{"compound": "extra H atom at an interstitial site near the amorphous Al2O3/amorphous SiO2 interface", "system": "host a-SiO2, depth from interface 1: 4.7 Å, bonded neighbors: 1 O at q = +1, 1 Si at q = -1", "method": "TASK", "remark": "one site in one model; shallow levels aren't counted; includes a wider rearrangement of the stack", "stable charge state at the VBM of amorphous Al2O3 [e]": 1, "charge state of lowest formation energy at the conduction band minimum of amorphous Al2O3 [e]": -1}